First-principles data

Calculations on CuInCl4 (copper indium chloride) (space group I-4, no. 82) with PET-OMAD-S (machine-learned potential) (remark: doubtful: it relaxed to a cell whose proportions differ from the given one's by over 8%) yield an elastic stiffness coefficient c44 of 7.94 GPa and a Hill-averaged Poisson ratio of 0.131.

With SevenNet-l3i5 (machine-learned potential), we obtain for Sc3CuZn3Si2 (scandium copper zinc silicide) (space group P-62m, no. 189) an elastic stiffness coefficient c44 of 53.35 GPa, a Hill-averaged Poisson ratio of 0.333, a longitudinal sound velocity vl (polycrystalline) of 5.530 km/s, an aggregate shear-wave velocity VS of 2.767 km/s and a θD from elastic constants of 363.4 K.

Calculations on In3Sn (space group I4/mmm) with PBEsol yield an elastic stiffness coefficient c44 of 10.52 GPa.

Calculations on intermetallic La2Pt2Au (space group P4/mbm, no. 127) with PBEsol yield an elastic stiffness coefficient c44 of 35.34 GPa, a Hill-averaged Poisson ratio of 0.377, a longitudinal sound velocity vl (polycrystalline) of 3.287 km/s, an aggregate shear-wave velocity VS of 1.459 km/s and a θD from elastic constants of 172.4 K.

With MACE-MPA-0 (machine-learned potential), we obtain for intermetallic TaNi (space group P4/nmm, no. 129) an elastic stiffness coefficient c44 of 87.06 GPa, a Hill-averaged Poisson ratio of 0.322, a longitudinal sound velocity vl (polycrystalline) of 4.288 km/s, an aggregate shear-wave velocity VS of 2.199 km/s and a θD from elastic constants of 300.5 K.

Calculations on Y2VAsO8 (space group I-4m2) with PET-OMat-S+D3(BJ) (machine-learned potential) yield an elastic stiffness coefficient c44 of 51.90 GPa, a Hill-averaged Poisson ratio of 0.325, a longitudinal sound velocity vl (polycrystalline) of 6.719 km/s, an aggregate shear-wave velocity VS of 3.419 km/s and a θD from elastic constants of 480.4 K.

Calculations on intermetallic Cu8In (space group I4/mmm, no. 139) with PET-MAD-S 1.6 (machine-learned potential) yield an elastic stiffness coefficient c44 of 76.81 GPa, a Hill-averaged Poisson ratio of 0.324, a longitudinal sound velocity vl (polycrystalline) of 4.516 km/s, an aggregate shear-wave velocity VS of 2.305 km/s and a θD from elastic constants of 330.9 K.

With PBEsol, we obtain for cubic perovskite strontium ferrate(IV) an elastic stiffness coefficient c44 of 113.2 GPa, a maximum spin magnetic moment on a single atom of 2.676 Bohr magnetons, a Hill-averaged Poisson ratio of 0.244, a longitudinal sound velocity vl (polycrystalline) of 7.222 km/s, an aggregate shear-wave velocity VS of 4.201 km/s and a θD from elastic constants of 627.1 K. Measurements on it find an ordered moment of 2.7 μB (cubic perovskite, for Fe, 77 K, stoichiometric, helical order).

Calculations on LaRhAsO (space group P4/nmm) with MACE-MPA-0 (machine-learned potential) yield an elastic stiffness coefficient c44 of 36.92 GPa, a Hill-averaged Poisson ratio of 0.310, a longitudinal sound velocity vl (polycrystalline) of 4.464 km/s, an aggregate shear-wave velocity VS of 2.343 km/s and a θD from elastic constants of 297.5 K.

With MACE-MPA-0 (machine-learned potential), we obtain for ordered Sc2CS0.5Se0.5 (space group P-6m2, no. 187) an elastic stiffness coefficient c44 of 82.75 GPa, a Hill-averaged Poisson ratio of 0.223, a longitudinal sound velocity vl (polycrystalline) of 7.673 km/s, an aggregate shear-wave velocity VS of 4.584 km/s and a θD from elastic constants of 601.3 K.

Calculations on intermetallic RhCo (space group I41/amd, no. 141) with r2SCAN (remark: doubtful) yield an elastic stiffness coefficient c44 of 127.0 GPa, a Hill-averaged Poisson ratio of 0.314, a longitudinal sound velocity vl (polycrystalline) of 5.751 km/s, an aggregate shear-wave velocity VS of 2.995 km/s and a θD from elastic constants of 427.1 K.

Calculations on intermetallic FeCo3Pd2 (space group P-3m1, no. 164) with EAM (force field) yield an elastic stiffness coefficient c44 of 52.94 GPa, a Hill-averaged Poisson ratio of 0.351, a longitudinal sound velocity vl (polycrystalline) of 5.057 km/s, an aggregate shear-wave velocity VS of 2.425 km/s and a θD from elastic constants of 348.4 K.

With PET-OMat-S (machine-learned potential), we obtain for intermetallic Sr2AgGa (space group P4/mmm, no. 123) an elastic stiffness coefficient c44 of 20.67 GPa, a Hill-averaged Poisson ratio of 0.229, a longitudinal sound velocity vl (polycrystalline) of 3.335 km/s, an aggregate shear-wave velocity VS of 1.976 km/s and a θD from elastic constants of 209.9 K.

Calculations on K3Ag3Sb2 (space group R-3m) with HSE06 yield an elastic stiffness coefficient c44 of 10.92 GPa, a Hill-averaged Poisson ratio of 0.296, a longitudinal sound velocity vl (polycrystalline) of 2.683 km/s, an aggregate shear-wave velocity VS of 1.445 km/s and a θD from elastic constants of 151.2 K.

With MACE-MPA-0 (machine-learned potential), we obtain for MgGa2Te4 (space group I-42m) an elastic stiffness coefficient c44 of 16.60 GPa, a Hill-averaged Poisson ratio of 0.296, a longitudinal sound velocity vl (polycrystalline) of 3.157 km/s, an aggregate shear-wave velocity VS of 1.700 km/s and a θD from elastic constants of 176.0 K.

Calculations on CuGaSn2O6 (space group R3) with MACE-MPA-0 (machine-learned potential) yield an elastic stiffness coefficient c44 of 37.69 GPa, a Hill-averaged Poisson ratio of 0.348, a longitudinal sound velocity vl (polycrystalline) of 5.746 km/s, an aggregate shear-wave velocity VS of 2.774 km/s and a θD from elastic constants of 408.2 K.

With SevenNet-0 (machine-learned potential), we obtain for intermetallic TiNb2Mo6 (space group P-31m, no. 162) an elastic stiffness coefficient c44 of 35.16 GPa, a maximum phonon frequency at Γ (simulation cell) of 234.3 cm-1, a Hill-averaged Poisson ratio of 0.418, a longitudinal sound velocity vl (polycrystalline) of 5.570 km/s, an aggregate shear-wave velocity VS of 2.088 km/s and a θD from elastic constants of 277.4 K.

Calculations on BaSr2TiAl2O9 (space group P-3m1, no. 164) with MACE-MPA-0 (machine-learned potential) yield an elastic stiffness coefficient c44 of 77.27 GPa, a maximum phonon frequency at Γ (simulation cell) of 653.9 cm-1, a Sr3TiAl2O9–Ba3TiAl2O9 mixing energy (P-3m1 endmembers as reference) of 4.458 meV/atom, a Hill-averaged Poisson ratio of 0.285, a longitudinal sound velocity vl (polycrystalline) of 7.114 km/s and an aggregate shear-wave velocity VS of 3.903 km/s.

Calculations on BaCaBiBr (barium calcium bismuth bromide) (space group R-3m, no. 166) with PET-MAD-S 1.6 (machine-learned potential) yield an elastic stiffness coefficient c44 of 18.98 GPa, a Hill-averaged Poisson ratio of 0.284, a longitudinal sound velocity vl (polycrystalline) of 3.045 km/s, an aggregate shear-wave velocity VS of 1.672 km/s and a θD from elastic constants of 162.5 K.

With SevenNet-0 (machine-learned potential), we obtain for HfNi3Ge2 (hafnium nickel germanide) (space group P63/mmc, no. 194) an elastic stiffness coefficient c44 of 9.82 GPa, a Hill-averaged Poisson ratio of 0.437, a longitudinal sound velocity vl (polycrystalline) of 4.282 km/s, an aggregate shear-wave velocity VS of 1.432 km/s and a θD from elastic constants of 202.9 K.

Calculations on intermetallic Co6PdNi (space group P3m1, no. 156) with EAM (force field) yield an elastic stiffness coefficient c44 of 55.21 GPa, a Hill-averaged Poisson ratio of 0.349, a longitudinal sound velocity vl (polycrystalline) of 5.298 km/s, an aggregate shear-wave velocity VS of 2.550 km/s and a θD from elastic constants of 376.1 K.

With MACE-MPA-0 (machine-learned potential), we obtain for intermetallic Hf2RuRh (space group P4/mmm, no. 123) an elastic stiffness coefficient c44 of 54.74 GPa, a Hill-averaged Poisson ratio of 0.354, a longitudinal sound velocity vl (polycrystalline) of 4.240 km/s, an aggregate shear-wave velocity VS of 2.015 km/s and a θD from elastic constants of 261.1 K.

Calculations on intermetallic Sc3Rh2Ag (space group P4/mmm, no. 123) with PBEsol yield an elastic stiffness coefficient c44 of 51.19 GPa, a Hill-averaged Poisson ratio of 0.346, a longitudinal sound velocity vl (polycrystalline) of 4.951 km/s, an aggregate shear-wave velocity VS of 2.399 km/s and a θD from elastic constants of 310.6 K.

With PET-MAD-S 1.6 (machine-learned potential), we obtain for VWSi4 (space group P4/mmm) an elastic stiffness coefficient c44 of 224.1 GPa, a Hill-averaged Poisson ratio of 0.152, a longitudinal sound velocity vl (polycrystalline) of 7.659 km/s, an aggregate shear-wave velocity VS of 4.904 km/s and a θD from elastic constants of 685.1 K.